| Crystal | Case | Theory | Remark | CQ(⁹¹Zr) [MHz] | Atomic spin population (Voronoi partitioning) [electrons] |
|---|---|---|---|---|---|
| monoclinic zirconium dioxide | lanthanum substituting for zirconium (La_Zr), charge +2, spin 3/2, about C1 symmetry, nucleus: Zr with 7 O at 2.03 to 2.33 Å, 5.72 Å from the atom with the most spin | DD-PBE0 on HSE06 geometries | a lower, rearranged state exists | 25.6 | 0.006 |